r²SCAN predicts that Rb2AgF6 [I4/mmm] has a capacity for Li down to 1.5 V of 273 mAh/g and a change of volume with Li down to 1.5 V of 7 %.